LiCuPtO4 [No. 74] | r²SCAN | atomisation energy per atom including spin-orbit effects: 4.19 eV per atom
MgOsF6 [R-3] | r²SCAN | atomisation energy per atom including spin-orbit effects: 4.46 eV per atom
NaY2TaO6 [No. 146] | r²SCAN | atomisation energy per atom including spin-orbit effects: 6.73 eV per atom
Sc2Hf2O7 [C2/m] | r²SCAN | atomisation energy per atom including spin-orbit effects: 7.29 eV per atom